According to r²SCAN, an Au-on-Ni substitution in RhNi2Zn3 (P4/mmm) (sublattice concentration 1/8) has a lattice constant a of 2.959 Å, a c-axis lattice parameter of 8.557 Å, a doped-site bond distance d_avg, averaged over the 14 nearest neighbours of 2.738 Å and a change in cell volume per atom of 2.770 %.
At the HSE level, a neutral vacancy on the Y sublattice (next to 2 Bi, 3 Ga and 10 Y) in Y10Ga3Bi3 (P-62m) (supercell size: 32 atoms) shows a D(E) averaged from about 0.4 eV below to about 0.4 eV above EF of 0.593 states/eV per atom.
According to HSEsol, the (010) face of Ca2VO4 (Pbam) (9.2 Å thick) has an ionization energy of 4.38 eV.
According to HISS, the (100) face of Ti2Ni2Sn (P42/mnm) (13.5 Å thick) has a D(E) averaged from about 0.2 eV below to about 0.2 eV above EF of 0.387 states/eV per atom.
At the r²SCAN+rVV10 level, the (010) face of CrPdAs (Pnma) (5.7 Å thick) shows a total magnetic moment per atom of 1.17 μB/atom.
At the rev-vdW-DF2 level, a two-dimensional crystal of ordered Hf0.6Zr0.4S1.6Te0.4 shows an electron affinity of 5.24 eV.
At the MACE-MPA-0 (machine-learned potential) level, MgPtO3 (R3c) shows a minimum optical phonon frequency ω_min at the Γ point (imaginary modes negative) of 165.7 cm-1.
At the LDA level, a neutral O vacancy (site 2 of 3) in SrCaAl4O8 (Imm2) (42-atom cell, from the pure elements) (remark: doubtful: it includes the strain energy of another functional's geometry) shows a formation energy E_f of 6.66 eV.
At the GGA-PBEsol level, a Se-on-As substitution (site 4 of 4) in ordered In0.875Ga0.125As0.5Sb0.5 (Pm) (sublattice concentration 1/8) (remark: doubtful) shows a ΔE_sub of -0.40 eV.
According to PET-OMAD-S (machine-learned potential), W substituting for Sc (15-fold site) in Sc5Si3 (P63/mcm) (1 in 30) has a ΔE_sub of 1.73 eV.
According to GGA-PBEsol, a Pb-on-Sc substitution in CaScCuS3 (Cmcm) (sublattice concentration 1/6) has a ΔE_sub of 5.12 eV.
At the SCAN+rVV10 level, a Br-on-S substitution (4-fold site) in V3S4 (P63/m) (12.5% Br substitution) shows a D(E) averaged from about 0.4 eV below to about 0.4 eV above EF of 0.398 states/eV per atom.
At the HSE level, ordered Mg0.125Zn0.875S (P3m1) shows a computed largest gap near EF of 3.557 eV and a computed occupied-unoccupied gap of 3.557 eV.
At the HSE level, a Sb-on-Ni substitution (site 1 of 2) in CaNi4O8 (R-3m) (6.25% Sb substitution) shows a total spin magnetic moment of the cell of 9 μB and a largest atomic spin magnetic moment of 0.947 μB.
At the GGA-PBEsol level, a Hg-on-Au substitution in Ca4AuBi3 (P4/mmm) (sublattice concentration 1/4) shows a ΔE_sub of 0.22 eV.
At the HSE12 level, Ta2Si (I4/mcm) shows a D(E) averaged from about 0.4 eV below to about 0.4 eV above EF of 0.377 states/eV per atom.